Computed values

With DD-PBE0 on HSE06 geometries, we obtain for a H interstitial defect in alpha-GaN (charge 0, spin 1/2, about C3v symmetry, nucleus: Ga with 4 N at 1.94 to 1.96 Å, 3.8 Å from the atom with the most spin, mean of 3 alike) (remark: this charge is never the stable one; rough, as it's sensitive to the k-mesh; the isotropic part lacks core polarization) an isotropic hyperfine parameter a(⁶⁹Ga) of 10.6 MHz and an axial hyperfine coupling constant b of ⁶⁹Ga (with A∥ = a + 2b) of 1.07 MHz.